{"formula": "orthorhombic MgNiSi2", "sg": "C2221", "xc": "r²SCAN", "crystallographic density Dx [g cm⁻³]": 3.98, "energy of cohesion [eV/atom]": 4.20, "total DOS at the Fermi energy [per eV per atom]": 0.268}